1. TaFeBa<sub>2</sub>O<sub>6</sub> (#225): r2SCAN+U shifted to the HSE06 gap static refractive index n(0) 2.17, high-frequency dielectric constant ε<sub>∞</sub> 4.70, real part of the complex refractive index at 589 nm 2.25, Abbe's number 19, absorption threshold for vertical transitions at α = 1 μm⁻¹ 3.50 eV, theoretical onset–gap separation (E<sub>onset</sub> − E<sub>gap</sub>) 0.06 eV
2. TmSeF (#62): r2SCAN shifted to the HSE06 gap static refractive index n(0) 2.18, high-frequency dielectric constant ε<sub>∞</sub> 4.77, real part of the complex refractive index at 589 nm 2.27, Δn (long-wavelength limit) 0.217, double refraction for 589 nm light 0.257, Abbe's number 18
3. TlPrP2Se6 (P21/c): r2SCAN+rVV10 shifted to the HSE06 gap static refractive index n(0) 2.75, high-frequency dielectric constant ε<sub>∞</sub> 7.58, real part of the complex refractive index at 589 nm 3.02, Δn (long-wavelength limit) 0.156, double refraction for 589 nm light 0.192, absorption threshold for vertical transitions at α = 1 μm⁻¹ 2.74 eV
4. C4H8Cl2CuN2O4 (C2/c): r2SCAN+rVV10 shifted to the HSE06 gap static refractive index n(0) 1.80, high-frequency dielectric constant ε<sub>∞</sub> 3.25, real part of the complex refractive index at 589 nm 1.87, Δn (long-wavelength limit) 0.425, double refraction for 589 nm light 0.510, Abbe's number 15